At the r²SCAN level, SrSnTeO₆ [P312] (at T = 600 K) shows a wavenumber below which modes carry 50% of the heat in a polycrystal with 100 nm grains of 77 cm-1 and a wavenumber below which modes carry 90% of the heat in a polycrystal with 100 nm grains of 214 cm-1.

According to r²SCAN, Ag₃PO₄ [C2/c] has an average on-site IFC (Ag) of 83 N/m, an average on-site IFC (P) of 883 N/m and an average on-site IFC (O) of 295 N/m.

At the HSE06 + spin-orbit coupling level, free carriers (electrons) in In₂GaAlTe₄ [C2] shows a highest power factor normalised by the relaxation time at 300 K of 40 ×10¹⁰ W/(m K² s), a highest power factor normalised by the relaxation time at 600 K of 80 ×10¹⁰ W/(m K² s) and a highest power factor normalised by the relaxation time at 900 K of 100 ×10¹⁰ W/(m K² s).

According to r2SCAN + spin-orbit coupling, K₂AgAs [Cmcm] has an electrical conductivity per relaxation time σ/τ of the undoped material at 900 K of 0.0013 ×10¹⁸ per Ω m s.